Computed values

At the r2SCAN meta-GGA level, an O vacancy (charge +1; the missing O was bonded to 2 Ga and 1 Zn; nearest metals Ga at 1.6 Å, Ga at 1.8 Å, Zn at 2.0 Å, Zn at 3.1 Å and Ga at 3.7 Å) in a-InGaZnO₄ at a low density of 5.24 g/cm³ (remark: not checked against measurements; a learned potential made the glass; this form is never the stable one in HSE06) shows a standard deviation of the full EPR spectrum due to In, Ga and H hyperfine splittings of 42.3 mT, a standard deviation σ of the entire In, Ga and H hyperfine pattern in ESR after removing the nucleus with the largest contribution of 24.7 mT and a spin PR (fraction of the ~170-atom supercell) of 0.053.